DFT results

Within r²SCAN, monoclinic ErNa3Sc2Se6 (C2/m, No. 12) (remark: 4f levels left out) is found to have an energy above hull of 4 meV/atom and a density of 4.68 g/cm³.